Simulation summary

At the DFT (r2SCAN) level, Ta2WSi2 (P4/mbm, no. 127) shows a shortest Si–Si distance of 2.41 Å, a shortest W–Si bond length of 2.56 Å and a shortest Ta–Si bond length of 2.57 Å.
At the DFT (r2SCAN) level, UOS (P2_13, no. 198) shows a shortest U–O bond length of 2.23 Å and a shortest U–S bond length of 2.82 Å.
At the DFT (r2SCAN) level, Ta4GaAlB2 (P-6m2, no. 187) shows a shortest Ta–B bond length of 2.22 Å, a shortest Ta–Ga bond length of 2.81 Å and a shortest Ta–Al bond length of 2.86 Å.
According to DFT (r2SCAN), Pt6Bi2P (C2/m) has a shortest Pt–P bond length of 2.38 Å and a shortest Pt–Bi bond length of 2.94 Å.
According to DFT (r2SCAN), SrPtCuAs2 (P4/nmm, no. 129) has a shortest Pt–As bond length of 2.52 Å, a shortest Cu–As bond length of 2.55 Å and a shortest Sr–Cu bond length of 3.32 Å.
At the DFT (r2SCAN) level, Na3Ag2Sn4 (C2/m, no. 12) shows a shortest Ag–Sn bond length of 2.77 Å, a shortest Na–Ag bond length of 3.13 Å and a shortest Na–Sn bond length of 3.24 Å.
According to r2SCAN+U, CdNiCl5 (C2/c, no. 15) has a shortest Ni–Cl bond length of 2.22 Å and a shortest Cd–Cl bond length of 2.53 Å.
According to r2SCAN+rVV10, CoTiTe2 (Cmce, no. 64) has a shortest Co–Te bond length of 2.50 Å and a shortest Co–Ti bond length of 2.55 Å.
At the r2SCAN+rVV10 level, CsTlSc2Br8 (R-3, no. 148) shows a shortest Sc–Br bond length of 2.48 Å, a shortest Tl–Br bond length of 3.29 Å and a shortest Cs–Br bond length of 3.77 Å.
At the DFT (r2SCAN) level, LaTa2Co9 (R-3m, no. 166) shows a shortest Co–Co distance of 2.36 Å, a shortest Ta–Co bond length of 2.77 Å and a shortest La–Co bond length of 2.80 Å.
At the DFT (r2SCAN) level, Na2RhTeO6 (R3, no. 146) shows a shortest Te–O bond length of 1.94 Å, a shortest Rh–O bond length of 2.00 Å and a shortest Na–O bond length of 2.27 Å.
According to r2SCAN+U, HoFeTeO6 (P-31c) has a shortest Te–O bond length of 1.92 Å, a shortest Fe–O bond length of 2.02 Å and a shortest Ho–O bond length of 2.28 Å.
At the DFT (r2SCAN) level, Y2MgAg6 (C2/m, no. 12) shows a shortest Ag–Ag distance of 2.83 Å, a shortest Mg–Ag bond length of 2.90 Å and a shortest Y–Ag bond length of 2.99 Å.
According to DFT (r2SCAN), TlLa5S8 (I-4, no. 82) has a shortest La–S bond length of 2.88 Å and a shortest Tl–S bond length of 3.11 Å.
According to DFT (r2SCAN), Li3Ca2TaO6 (C2/m, no. 12) has a shortest Ta–O bond length of 2.00 Å, a shortest Li–O bond length of 2.02 Å and a shortest Ca–O bond length of 2.31 Å.
According to DFT (r2SCAN), RbUNbO6 (Imma, no. 74) has a shortest Nb–O bond length of 1.95 Å, a shortest U–O bond length of 2.05 Å and a shortest Rb–O bond length of 3.18 Å.